DFT results

gaseous ScCl2(NiPr2) (name: dichloro(diisopropylamido)scandium) was studied in ωB97M-V//ωB97X-D3(BJ), where its proportion of N 2p character in the vertically ionised molecular orbital equals 67 %, its proportion of H 1s character in the vertically ionised molecular orbital equals 9 %, its proportion of C 2p character in the vertically ionised molecular orbital equals 8 %, its proportion of Sc 3d character in the vertically ionised molecular orbital equals 6 %, its proportion of Cl 3p character in the vertically ionised molecular orbital equals 4 % and its root-mean-square orbital radius r_rms of the electron removed by vertical ionization equals 1.7 angstrom.

Within ωB97M-V//ωB97X-D3(BJ), gaseous PH(NEtMe)2 (name: bis(ethylmethylamino)phosphine) is found to have a proportion of N 2p character in the vertically ionised molecular orbital of 77 %, a proportion of H 1s character in the vertically ionised molecular orbital of 13 %, a proportion of C 2p character in the vertically ionised molecular orbital of 7 % and a root-mean-square orbital radius r_rms of the electron removed by vertical ionization of 2.1 angstrom.